| Formula | Case | Functional | Remark | Result |
|---|---|---|---|---|
| underdense amorphous InGaZnO4 of density 5.24 g/cm³ | O atom (bonded to 3 In; to 4 In without the defect; 2.33 Å from the defect) at an O vacancy (charge 0; the missing O was bonded to 2 In and 1 Zn; nearest metals In at 1.8 Å, Zn at 2.1 Å, In at 2.5 Å, Ga at 3.1 Å and Ga at 3.6 Å) | LAK on r2SCAN geometries | such values missed their lab check; a learned potential made the glass | oxygen-17 quadrupolar coupling C_Q 4.21 MHz |
| atomic F adsorbed on α-cristobalite SiO2(101) with 4.9 OCH3 per nm² | coverage 0.61 per nm², reacted: HF (with H from the surface, unbound) | ωB97M-V//r2SCAN+rVV10 | not checked against measurements; other products may be lower | reactive chemisorption energy, gas-phase reference (negative = exothermic) -2.01 eV |
| dissociation of adsorbed O2 into 2 O adatoms on Ru(0001) at a Cp coverage of 1.3 nm⁻² | lateral cell area: 1.59 nm² | harmonic transition-state theory on RPBE//rev-vdW-DF2 | - | base-10 logarithm of the per-site reverse rate constant in s⁻¹ at 300 °C and unit coverages -16.5 |
| gas-phase dissociation Hf(OMe)3(SMe) → Hf(OMe)2(SMe) + OCH3 | - | ωB97M-V//ωB97X-D3(BJ) | not checked against measurements | ΔE_diss(0 K) 5.19 eV |
| hydroxylated monoclinic HfO2(001) surface (7.6 bridging OH/nm²) | Cl atom (in Cl3Hf; bonded to Hf, and to Hf of the surface; accepting an H bond from O) of the adsorbed product of the step O-H* + HfCl4 → O-HfCl3* + HCl, adsorption density 0.95 nm⁻² | r2SCAN on r2SCAN+rVV10 geometries | the product may have lower forms | ground-state partial charge on Cl from Bader analysis -0.66 e; atoms-in-molecules (AIM) charge on Cl with the core vacancy present and its charge counted 0.05 e; Bader electrons gained by the adsorbate upon core-hole creation (overestimates the charge transfer) 0.20 |
| Mo (110), bare | reaction Ru(tmm)(CO)3 → Ru(tmm)(CO)2* + CO* (Ru(tmm)(CO)3 = tricarbonyl(trimethylenemethane)ruthenium) at a full inhibitor layer of (dimethylamino)trimethylsilane (bound by SiMe3(NMe2) → SiC5H14N* + ½ H2; 2.0 per nm²), less one molecule per cell,, at a gas pressure of 10 Pa, in a 1.54 nm² simulation cell | transition-state theory on rev-vdW-DF2//r2SCAN+rVV10 | not checked against measurements; from a constrained structure, not a true saddle; the product can fall back, so it assumes a further step that takes 1 s; with estimated vibrations | log10 of the site-normalized net reaction rate in s⁻¹ at 150 °C, with competing channels neglected -5.2; log10 of the site-normalized net reaction rate in s⁻¹ at 250 °C, with competing channels neglected -4.1; log10 of the site-normalized net reaction rate in s⁻¹ at 350 °C, with competing channels neglected -3.4 |
| β-Si3N4(0001) with 6.0 OH and 6.0 NH per nm² | H2O adsorbed on a full inhibitor layer of (dimethylamino)trimethylsilane (bound by SiMe3(NMe2) + H* → SiC3H9* + C2H7N; 2.0 per nm²), 1.50 nm² cell | rev-vdW-DF2//r2SCAN+rVV10 | r2SCAN+rVV10 missed its lab check on layers' densities and losses; the slab has a lower form | molecular ΔE_ads (negative for binding) -0.32 eV |
| gaseous SiEt⁻ | triplet, anion of: ethylsilicon | ωB97X-D3(BJ) | - | zero-point energy 1.738 eV; lowest vibrational frequency in the harmonic approximation 220 cm^-1; maximum harmonic vibrational wavenumber 3094 cm^-1 |
| sapphire (Al2O3) | hydrogen–calcium complex (H(i)–Ca(Al)), charge 0, C1 symmetry, local vibrational mode: the highest of 2, mainly a stretch of O-H | HSE06 at r2SCAN's lattice | - | harmonic wavenumber ν̃ 3488 cm^-1 |
| silicon (100)-(2×1) with a single fluorine on each dimer atom | etch step (*Si)2(*SiF)Si• + CHF3(g) → (*Si)2(*SiF)SiF + CHF2(g) (the dangling bond taking F from CHF3), A = 1.18 nm² per surface cell | HSE06-D3(BJ)//r2SCAN+rVV10 with a ωB97M-V cluster correction | not checked against measurements | energy of adsorption before the reaction step (negative if bound) -0.23 eV; energy change of reaction, separated reactants to products after desorption -0.22 eV; final-state energy before desorption, relative to the separated reactants -0.47 eV; desorption energy of the product molecule 0.25 eV |
| the aqueous conversion of [WO2(C2H4O2)(OH)2(H2O)] (distorted octahedral, singlet, ligand bound by 1 carboxyl O, protonated at carboxyl O) to [WO2(C2H3O2)(OH)(H2O)] (octahedral, singlet, ligand bound by 2 carboxyl O) | balanced by liquid water; ligand, in any protonation state: acetate | r2SCAN-D4/SMD//B3LYP-D4 with no outer waters | not checked against measurements | standard-state Gibbs free energy change (25 °C) 6.5 kJ/mol |